## AuPdZn (I4mm)
DFT (r2SCAN) results
NN Pd–Zn separation: 2.58 angstrom
NN Au–Zn separation: 2.70 angstrom

## YCuAs2 (I4/mmm)
DFT (r2SCAN) results
NN Cu–As separation: 2.49 angstrom
minimum As–As interatomic distance: 2.74 angstrom
NN Y–As separation: 2.94 angstrom

## Ag3Bi4InSr2 (P-4m2)
r2SCAN+rVV10 results
NN Ag–Bi separation: 2.75 angstrom
NN In–Bi separation: 2.99 angstrom
NN Sr–Ag separation: 3.74 angstrom

## CePt2Y (Amm2)
DFT (r2SCAN) results
NN Ce–Pt separation: 2.90 angstrom
NN Y–Pt separation: 2.92 angstrom